Simulation summary

1. monoclinic hafnium oxide, Ca-for-Hf substitution paired with an interstitial Cu atom, charge 0, spin 1/2, about C1 symmetry, nucleus: O with 1 Cu at 1.90 Å, 2 Hf at 2.06 to 2.14 Å and 1 Ca at 2.33 Å, 1.9 Å from the atom with the most spin: HSE06 p contribution to the site's PAW-sphere spin magnetisation 0.069 electrons
2. θ-Al2O3 (space group C2/m), Hf on Al's site next to Mg on Al's site, charge +1, spin 1/2, on the Al site with 6 O at a mean 1.93 Å and the Al site with 6 O at a mean 1.93 Å, about C1 symmetry, nucleus: O with 3 Al at 1.77 to 1.87 Å, 2.6 Å from the atom with the most spin: HSE06 (remark: HSE06, which gave the structure, may spread the hole too far) p contribution to the site's PAW-sphere spin magnetisation 0.062 electrons
3. baddeleyite (zirconia), Mg-for-Zr substitution paired with an Y-for-Zr substitution, charge 0, spin 1/2, about C1 symmetry, nucleus: O with 3 Zr at 2.07 to 2.14 Å, 2.6 Å from the atom with the most spin: HSE06 p contribution to the site's PAW-sphere spin magnetisation 0.032 electrons